At the DFT-r2SCAN level, Sr4Cu3Al (Pmm2) shows a volume of 29.6 Å³ per atom.